1. W substituting for In, with extra H, close to the interface of amorphous Al2O3 with bixbyite-type In2O3(001), site in bixbyite In2O3, depth 6.6 Å, origin at interface 1: TASK (remark: one site in one model; the passivant doesn't stay bonded at the defect; the same calculation in HSE06 missed its lab check) transition level above valence band of bixbyite In2O3 (+3/+1) 2.37 eV